DFT results

With HSE06 on r²SCAN geometries, we obtain for a Zn atom (bonded to 4 O at 1.94 to 2.09 Å) in amorphous In-Zn oxide (In:Zn = 2:1) (defect-free, quenched sample 6) (remark: such values missed their lab check; a learned potential made the glass) a C_Q(⁶⁷Zn) of -22.7 MHz.
Calculations on V_Si near the interface of HfO<sub>2</sub>/SiO<sub>2</sub> on Si(001) (Si side of interface 1 (upper Si(001) face adjoining SiO<sub>2</sub>), depth 7.2 Å, site with 4 Si neighbors) with HSE06 (remark: one site in one model; one charge is only metastable; a nearby site is lower; a lower state of another sort isn't counted; this method missed its lab check) yield an ε(+2/+1) − E<sub>VBM</sub>, Si of -0.12 eV, a thermodynamic transition level (+2/+1), energy below the conduction band minimum of Si of 1.25 eV, a +2/+1 trap level above the valence band edge of amorphous SiO<sub>2</sub> of 3.85 eV, a thermodynamic transition level (+2/+1), energy below the conduction band minimum of amorphous SiO<sub>2</sub> of 3.62 eV, a +2/+1 trap level above the valence band edge of amorphous HfO<sub>2</sub> of 3.09 eV and a thermodynamic transition level (+2/+1), energy below the conduction band minimum of amorphous HfO<sub>2</sub> of 2.46 eV.
Calculations on Al(N(CH<sub>3</sub>)<sub>2</sub>)(CH<sub>3</sub>O) on Al-terminated D0_23 ZrAl<sub>3</sub>(110) with rev-vdW-DF2 (remark: this method missed its lab check) yield a ΔE<sub>f</sub> (vs. Al(s), CH<sub>4</sub>(g), NH<sub>3</sub>(g), H<sub>2</sub>O(g), H<sub>2</sub>(g)) of 0.08 eV.
With harmonic transition-state theory on RPBE//rev-vdW-DF2, we obtain for HCl(ads) + O(ads) → OH(ads) + Cl(ads) on Si/Ti-terminated Ti<sub>5</sub>Si<sub>3</sub>(0001) (remark: the program warned about an electronic state) a log10 of the reverse rate coefficient in s⁻¹ per surface site at 300 °C, for unit coverages of the reacting species of 2.5.
With RPBE ΔSCF on r²SCAN+rVV10 geometries, we obtain for a C atom (bonded to 3 H and Al, and to Ta of the surface) of intact adsorbed AlMe2Cl on uncovered, distorted (100) face of TaN in its cubic phase (adsorbate coverage of 0.65 per nm²) (remark: not checked against measurements; the thin slab distorts; the surface is metastable, as it has a lower form; the slab is probably too thin, so it may be 0.4 eV off) a ΔBE(C 1s) vs. C bonded to 3 H and Al in AlMe2Cl(g) (adsorbate-free surface work function added) of -2.07 eV.
With PBEsol ΔSCF on HSE06 geometries, we obtain for an O atom (bonded to 3 Al at 1.77 to 1.84 Å; 2.6 Å from the defect's centre; 3.8 Å into the amorphous Al2O3 from the other interface) at an O vacancy (charge +2; 5.2 Å into the amorphous Al2O3 from the interface) in a stack of amorphous Al<sub>2</sub>O<sub>3</sub> with an amorphous ZrO<sub>2</sub> overlayer (remark: atoms' shifts narrowly missed their lab check; one small model of the interface; includes a wider rearrangement of the stack; includes this model's interface dipole) an O 1s BE shift (reference: mean peak position inside the amorphous ZrO<sub>2</sub>, defect absent) of 1.27 eV, an initial-state (IS) core-level shift ΔE<sub>IS</sub> of O 1s, with the mean binding energy inside the defect-free amorphous ZrO<sub>2</sub> taken as zero of -0.01 eV and a final-state shift ΔE<sub>FS</sub>(O 1s) vs. the mean line inside a-ZrO<sub>2</sub> without the defect of 1.28 eV.
Calculations on the fourth transition state in the aqueous cleavage of the Si-N bond of Si(NH2)2-NH in the ring Si(NH2)2NH(SiH2NH)3 (a cluster model of silicon nitride) by HF with H3O⁺ (3 further explicit waters, etchant at 1 mol/L, its parts already together, associative path; at this point: Si-F forms) with B3LYP-D4/C-PCM yield a Si–N distance to the leaving group of 1.933 Å, a magnitude of the imaginary vibrational frequency of 114 cm^-1, a Si···F distance for the bond being formed of 2.580 Å and an angle between the incoming and leaving groups at the reaction center of 83 deg.
With r²SCAN+rVV10, we obtain for a slab model of the antipolar orthorhombic Pbca ZrO<sub>2</sub> (001) surface (free-standing, 6 cation layers) (indexed on a 10.1 × 5.3 × 5.1 Å cell, bare, doped with 2 N for O and 1 O vacancy per 53 Å² cell, dopants in the middle layers) (remark: not checked against measurements; the doped film is only metastable) a mean Δ bond vector, doped vs undoped, cation layer 1 from the surface, symmetrized over both faces of 0.24 Å, a mean Δ bond vector, doped vs undoped, cation layer 2 from the surface, symmetrized over both faces of 0.20 Å and a mean Δ bond vector, doped vs undoped, cation layer 3 from the surface, symmetrized over both faces of 0.25 Å.
With a collision-limit estimate on ωB97M(2)//PBE0-D3(BJ), we obtain for the gas-phase reaction AlMeF2 → AlF2 + Me (remark: not checked against measurements) an upper-bound log10 k(p→∞) at 200 °C, with k in s⁻¹ of -21.6, an upper-bound log10 k(p→∞) at 300 °C, with k in s⁻¹ of -14.7 and an upper-bound log10 k(p→∞) at 400 °C, with k in s⁻¹ of -9.9.
With transition-state theory on HSE06-D3(BJ)//r²SCAN+rVV10, we obtain for the reaction N-SiH(NMe2)2* + NH2 → N-SiH(NMe2)(NMeCH2)* + NH3 (hydrogen abstraction by a radical; following N-H* + SiH(NMe2)3 → N-SiH(NMe2)2* + HNMe2; the grafted Si is bonded to one NH of the surface) on β-Si<sub>3</sub>N<sub>4</sub>(0001) surface with 6.0 NH<sub>2</sub>/nm² and 6.0 NH/nm² (periodic cell with a 1.50 nm² cross section) (remark: not checked against measurements; a lower path may exist) a log10(r/s⁻¹) per free site from the gas at 1 Torr and 100 °C of 3.7, a log10(r/s⁻¹) per free site from the gas at 1 Torr and 200 °C of 3.6, a log10(r/s⁻¹) per free site from the gas at 1 Torr and 300 °C of 3.6 and a log10(r/s⁻¹) per free site from the gas at 1 Torr and 400 °C of 3.6.
Calculations on B on Si's site with added H near the interface of pseudomorphic Si0.75Ge0.25 on Si(001) (0.7 angstroms inside the silicon from interface 1) with r²SCAN (remark: one site in one model; one charge is only metastable; the passivant doesn't stay bonded at the defect; the same calculation in HSE06 missed its lab check) yield an E<sub>t</sub> − E<sub>v</sub> (0/-1), Si<sub>0.75</sub>Ge<sub>0.25</sub> of 1.40 eV and an E<sub>t</sub> − E<sub>v</sub> (0/-2), Si<sub>0.75</sub>Ge<sub>0.25</sub> of 0.83 eV.
Calculations on the GaSe/In<sub>2</sub>Te<sub>3</sub> heterobilayer with polar α-In<sub>2</sub>Se<sub>3</sub>-type In<sub>2</sub>Te<sub>3</sub> ((2×2)/(√3×√3)R30° supercell, polar layer strained to match, polarization pointing toward GaSe on its tetrahedral side) with r²SCAN+rVV10 (remark: not checked against measurements) yield a binding energy per area between adjacent layers of 11.57 meV/Å², a vertical distance between the nearest atomic planes of adjacent layers of 3.690 Å, an electrostatic potential jump across the slab, top minus bottom vacuum of 1.010 V and an interlayer electron transfer (polar layer → GaSe) of -0.14 ×10¹² cm⁻².